Computed values

We ran r2SCAN on Zr<sub>3</sub>Nb<sub>2</sub>Si<sub>3</sub> (zirconium niobium silicide) (P6<sub>3</sub>/mcm, No. 193) and found that its ρ(300 K) for 8 nm × 8 nm wire (r2SCAN, SOC-corrected where applicable) is 44.6 μΩ·cm, its Drude relaxation time at room temperature is 10.5 fs, its electrical resistivity due to phonon scattering at 77 K in the Ziman approximation, using r2SCAN with any correction for spin-orbit interaction is 7.96 μΩ·cm, its r2SCAN plasma frequency is 2.79 eV, its relative increase in electron-phonon resistivity with temperature at room temperature in r²SCAN (spin-orbit correction included, if any) is 0.376 % per K and its resistivity along the most resistive direction divided by that along the least resistive (r²SCAN, any spin-orbit correction included) is 2.53.
When La<sub>3</sub>YO (lanthanum yttrium oxide) (Pm-3m, No. 221) is calculated with r2SCAN, the ρ(300 K) for 8 nm × 8 nm wire (r2SCAN, SOC-corrected where applicable) is 56.0 μΩ·cm, the r2SCAN Drude scattering time τ of electrons at room temperature, including any SOC correction is 8.0 fs, the electrical resistivity due to phonon scattering at 77 K in the Ziman approximation, using r2SCAN with any correction for spin-orbit interaction is 7.81 μΩ·cm, the r²SCAN intraband plasma frequency with spin-orbit coupling correction, if any is 4.02 eV, the relative temperature coefficient of the electron-phonon resistivity, d(ln ρ)/dT, at room temperature is 0.346 % per K and the resistivity along the most resistive direction divided by that along the least resistive (r²SCAN, any spin-orbit correction included) is 1.00.
We ran r2SCAN on Li2Cd5 (C2/c) and found that its ρ(300 K) for 8 nm × 8 nm wire (r2SCAN, SOC-corrected where applicable) is 26.6 μΩ·cm, its r2SCAN Drude scattering time τ of electrons at room temperature, including any SOC correction is 11.1 fs, its electrical resistivity due to phonon scattering at 77 K in the Ziman approximation, using r2SCAN with any correction for spin-orbit interaction is 2.17 μΩ·cm, its r²SCAN intraband plasma frequency with spin-orbit coupling correction, if any is 6.31 eV, its relative increase in electron-phonon resistivity with temperature at room temperature in r²SCAN (spin-orbit correction included, if any) is 0.353 % per K and its ρ<sub>max</sub>/ρ<sub>min</sub> over crystal directions is 1.20.
When Ti<sub>2</sub>C (titanium carbide) (Fd-3m, No. 227) is calculated with r2SCAN, the ρ(300 K) for 8 nm × 8 nm wire (r2SCAN, SOC-corrected where applicable) is 47.9 μΩ·cm, the r2SCAN Drude scattering time τ of electrons at room temperature, including any SOC correction is 24.0 fs, the electrical resistivity due to phonon scattering at 77 K in the Ziman approximation, using r2SCAN with any correction for spin-orbit interaction is 1.90 μΩ·cm, the r²SCAN intraband plasma frequency with spin-orbit coupling correction, if any is 2.73 eV, the relative increase in electron-phonon resistivity with temperature at room temperature in r²SCAN (spin-orbit correction included, if any) is 0.445 % per K and the ρ<sub>max</sub>/ρ<sub>min</sub> over crystal directions is 1.00.
We ran r2SCAN on NbRhSi (niobium rhodium silicide) (Pnma, No. 62) and found that its ρ(300 K) for 8 nm × 8 nm wire (r2SCAN, SOC-corrected where applicable) is 94.6 μΩ·cm, its Drude relaxation time at room temperature is 30.48 fs, its electrical resistivity due to phonon scattering at 77 K in the Ziman approximation, using r2SCAN with any correction for spin-orbit interaction is 6.17 μΩ·cm, its r2SCAN plasma frequency is 1.76 eV, its relative increase in electron-phonon resistivity with temperature at room temperature in r²SCAN (spin-orbit correction included, if any) is 0.384 % per K and its resistivity along the most resistive direction divided by that along the least resistive (r²SCAN, any spin-orbit correction included) is 1.40.
When Y<sub>2</sub>AsS (R-3m, No. 166) is calculated with r2SCAN, the ρ(300 K) for 8 nm × 8 nm wire (r2SCAN, SOC-corrected where applicable) is 38.5 μΩ·cm, the Drude relaxation time at room temperature is 11.1 fs, the electrical resistivity due to phonon scattering at 77 K in the Ziman approximation, using r2SCAN with any correction for spin-orbit interaction is 2.47 μΩ·cm, the r2SCAN plasma frequency is 5.00 eV, the relative increase in electron-phonon resistivity with temperature at room temperature in r²SCAN (spin-orbit correction included, if any) is 0.368 % per K and the resistivity along the most resistive direction divided by that along the least resistive (r²SCAN, any spin-orbit correction included) is 1.16.
When Sc3Zr2N4 (R-3m) is calculated with r2SCAN, the ρ(300 K) for 8 nm × 8 nm wire (r2SCAN, SOC-corrected where applicable) is 36.6 μΩ·cm, the r2SCAN Drude scattering time τ of electrons at room temperature, including any SOC correction is 11.7 fs, the electrical resistivity due to phonon scattering at 77 K in the Ziman approximation, using r2SCAN with any correction for spin-orbit interaction is 2.15 μΩ·cm, the r2SCAN plasma frequency is 3.53 eV, the relative increase in electron-phonon resistivity with temperature at room temperature in r²SCAN (spin-orbit correction included, if any) is 0.451 % per K and the resistivity along the most resistive direction divided by that along the least resistive (r²SCAN, any spin-orbit correction included) is 6.26.
We ran r2SCAN on Ru6Al5As (Immm) and found that its ρ(300 K) for 8 nm × 8 nm wire (r2SCAN, SOC-corrected where applicable) is 15.5 μΩ·cm, its r2SCAN Drude scattering time τ of electrons at room temperature, including any SOC correction is 14.0 fs, its electrical resistivity due to phonon scattering at 77 K in the Ziman approximation, using r2SCAN with any correction for spin-orbit interaction is 1.26 μΩ·cm, its r²SCAN intraband plasma frequency with spin-orbit coupling correction, if any is 5.82 eV, its relative increase in electron-phonon resistivity with temperature at room temperature in r²SCAN (spin-orbit correction included, if any) is 0.379 % per K and its resistivity along the most resistive direction divided by that along the least resistive (r²SCAN, any spin-orbit correction included) is 1.52.
When Nb4GeC2 (Cmcm) is calculated with r2SCAN, the ρ(300 K) for 8 nm × 8 nm wire (r2SCAN, SOC-corrected where applicable) is 54.8 μΩ·cm, the r2SCAN Drude scattering time τ of electrons at room temperature, including any SOC correction is 9.7 fs, the electrical resistivity due to phonon scattering at 77 K in the Ziman approximation, using r2SCAN with any correction for spin-orbit interaction is 5.80 μΩ·cm, the r²SCAN intraband plasma frequency with spin-orbit coupling correction, if any is 3.26 eV, the relative increase in electron-phonon resistivity with temperature at room temperature in r²SCAN (spin-orbit correction included, if any) is 0.401 % per K and the ρ<sub>max</sub>/ρ<sub>min</sub> over crystal directions is 1.54.
We ran r2SCAN on NaNi<sub>4</sub>P<sub>2</sub> (sodium nickel phosphide) (P4<sub>2</sub>/mnm, No. 136) and found that its ρ(300 K) for 8 nm × 8 nm wire (r2SCAN, SOC-corrected where applicable) is 25.2 μΩ·cm, its r2SCAN Drude scattering time τ of electrons at room temperature, including any SOC correction is 14.5 fs, its electrical resistivity due to phonon scattering at 77 K in the Ziman approximation, using r2SCAN with any correction for spin-orbit interaction is 2.78 μΩ·cm, its r²SCAN intraband plasma frequency with spin-orbit coupling correction, if any is 3.72 eV, its relative increase in electron-phonon resistivity with temperature at room temperature in r²SCAN (spin-orbit correction included, if any) is 0.389 % per K and its resistivity along the most resistive direction divided by that along the least resistive (r²SCAN, any spin-orbit correction included) is 1.81.
We ran r2SCAN on Sc3Pd4Ge4 (Immm) (spin-orbit: if heavy) and found that its ρ(300 K) for 8 nm × 8 nm wire (r2SCAN, SOC-corrected where applicable) is 64.6 μΩ·cm.
When Zr2AlN (P63/mmc) is calculated with r2SCAN, the ρ(300 K) for 8 nm × 8 nm wire (r2SCAN, SOC-corrected where applicable) is 37.7 μΩ·cm, the r2SCAN Drude scattering time τ of electrons at room temperature, including any SOC correction is 11.9 fs, the electrical resistivity due to phonon scattering at 77 K in the Ziman approximation, using r2SCAN with any correction for spin-orbit interaction is 2.69 μΩ·cm, the r²SCAN intraband plasma frequency with spin-orbit coupling correction, if any is 4.08 eV, the relative increase in electron-phonon resistivity with temperature at room temperature in r²SCAN (spin-orbit correction included, if any) is 0.401 % per K and the resistivity along the most resistive direction divided by that along the least resistive (r²SCAN, any spin-orbit correction included) is 1.34.